First-principles data

When cyclo[CH₂CH₂CH₂CH₂CH]* → cyclo[CH₂CH₂CH₂CHCH]* + H* on Ru(0001) is calculated with rev-vdW-DF2 (remark: not checked against measurements), the energy of reaction with all species adsorbed separately is -0.58 eV. We ran B2GP-PLYP-D3(BJ)//ωB97X-D3(BJ) on the electron-induced dipolar dissociation of gaseous MoOClBr into Br⁻ and MoOCl⁺ (remark: not checked against measurements) and found that its thermodynamic threshold energy at 0 K is 8.86 eV. We ran ωB97X-D3(BJ) on gaseous AsOI⁺ (doublet, cation of: iodooxoarsenic) and found that its ω_1 (harmonic, 3 modes in ascending order) is 98 1/cm, its ω_2 (harmonic, 3 modes in ascending order) is 194 1/cm and its ω_3 (harmonic, 3 modes in ascending order) is 1138 1/cm. We ran DFT-r2SCAN on a single Na interstitial in low-density amorphous SiO₂ (charge +1, mean over cells) (remark: the glass is a bond-switching model) and found that its Bader charge of Na at the start of migration is 0.93 e, its initial-state total magnetic moment for migration is 0 μ_B, its distance between Na and the closest neighboring atom in the initial configuration for migration is 2.38 Å and its strain energy of the glass in the initial state of migration is 0.37 eV. When the reaction GaCl(g) → GaCl* (adsorption of a growth species) on bare GaAs(111)B surface in its (2×2) phase (1.66 nm² cell) is calculated with RPBE//r2SCAN+rVV10 (remark: not checked against measurements; a bond of the slab itself opens), the adsorption energy (negative values indicate binding) is -0.26 eV. We ran PBE0-D3(BJ)//ωB97X-D3(BJ) on the dissociative (e,2e) reaction of gas-phase SeHCl leading to neutral SeH and the Cl⁺ ion (remark: not checked against measurements) and found that its thermodynamic threshold energy at 0 K is 15.53 eV. We ran r2SCAN+rVV10 on the reaction Al(hfac)* + F* + Hhfac(g) → Al(hfac)2* + HF(g) at a top Al atom (originally bonded to 5 F) on a-AlF₃ (1.39 nm² cell) (remark: not checked against measurements; crowded by its periodic images; one site of one small amorphous model) and found that its energy change on ligand uptake is -0.25 eV. When an O atom (bonded to 1 In and 2 Ga; to 2 In and 2 Ga without the defect; 2.92 Å from the defect) at an O vacancy holding two H (charge +2; as one H on metal and a hydroxyl; the missing O was bonded to 2 In and 2 Zn; nearest metals Zn at 1.9 Å, Zn at 2.0 Å, In at 2.3 Å, In at 2.7 Å and Ga at 3.5 Å) in low-density a-InGaZnO₄ (ρ = 5.24 g/cm³) is calculated with DFT-r2SCAN (remark: such values missed their lab check; a learned potential made the glass), the NQCC C_Q for ¹⁷O is -2.43 MHz and the η (EFG) is 0.81. We ran r2SCAN-D4//ωB97X-D3(BJ) on the symmetric cleavage of gas-phase N₂H₄ to give NH₂ + NH₂ (parent molecule: hydrazine) (remark: not checked against measurements) and found that its bond cleavage energy at 0 K is 2.44 eV. We ran r2SCAN+rVV10 on the reaction O-H* + HfCl4 → O-HfCl3* + HCl at a full inhibitor layer of (dimethylamino)trimethylsilane (bound by SiMe3(NMe2) + H* → SiC3H9* + C2H7N; 2.7 per nm²) on amorphous MoO₃, OH coverage 4.1 nm⁻² (native MoOx model) (1.46 nm² cell) (remark: not checked against measurements; a surface atom is drawn up, over an unknown barrier; one patch of a glass that a learned potential made) and found that its net reaction energy with reactants and products at infinite separation is 0.29 eV. We ran HSE06 on r2SCAN+rVV10 geometries on an Y_Hf + V_O complex at the (010)-plane 180° domain wall in Pca2₁ orthorhombic HfO₂ (with the tetragonal pattern kept and the polar layers in register, charge +1, defect at (0, 0, 0) and (-0.25, -0.25, -0.25) of the non-polar parent's cell, 3-fold O site, one defect per 53 Å² of wall) (remark: not checked against measurements; uncorrected for its images' field, which can attract the wall; the defect changes its form as the wall passes) and found that its absolute value of the defect energy difference between the two domains is 0.067 eV. We ran r2SCAN+rVV10 on a surface Al atom (bonded to 5 O; 2.4 Å below the adsorbate-free surface's top heavy atom) beside reacted AlMe2Cl (split into C2H6Al (on Al and O) and Cl (on Al)) on bare, unpassivated amorphous Al₂O₃ (coverage 0.90 per nm²) (remark: one small patch, and a learned potential made the glass; other products may be lower) and found that its shortest Al–O bond is 1.81 Å and its d_max(Al–O) is 1.89 Å. We ran r2SCAN+rVV10//rev-vdW-DF2 on the reaction Mo((CH3)3CN)2Cl2* + H* → Mo((CH3)3CN)2Cl* + HCl* on Mo(110) (remark: this method puts whole depositions too far uphill) and found that its energy of reaction with all species adsorbed separately is 2.50 eV. When the reaction O-H* + SiMe2(NMe2)2 → O-SiMe2(NMe2)* + HNMe2 (SiMe2(NMe2)2 = bis(dimethylamino)dimethylsilane) on disordered RuO2 layer on Ru(0001), with 3.8 OH per nm² (a model of ruthenium's native oxide) (1.57 nm² cell) is calculated with optB88-vdW//r2SCAN+rVV10 (remark: not checked against measurements; its electronic state is in doubt; one patch of a glass that a learned potential made), the net reaction energy with reactants and products at infinite separation is -1.39 eV. We ran unimolecular rate theory on CCSD(T)//PBE0-D3(BJ) on gaseous NO (10 Pa in 100 Pa of N2) (remark: the same calculation in ωB97M-V missed its lab check on main-group rates) and found that its log10 of an upper bound on the total one-step unimolecular decomposition rate in s⁻¹ at 100 °C is -78.0, its log10 of an upper bound on the total one-step unimolecular decomposition rate in s⁻¹ at 200 °C is -60.1, its log10 of an upper bound on the total one-step unimolecular decomposition rate in s⁻¹ at 300 °C is -48.4 and its log10 of an upper bound on the total one-step unimolecular decomposition rate in s⁻¹ at 400 °C is -40.2. We ran HSE06 ΔSCF on r2SCAN geometries on F on O's site next to a vacancy of O in α-quartz SiO2 (P3221) (charge +1, atom: F with 2 Si at 1.73 to 1.83 Å, part of the defect) (remark: such values missed their lab check, which had only other elements) and found that its F 1s core-level shift with respect to F_O in the +1 charge state is -0.68 eV.